PbGeF6 [R-3] by r²SCAN → compression modulus 18 GPa
Mg2 N5 O1 Sc3 Zr1 [Pm] by HSE → computed electronic band gap 2.00 eV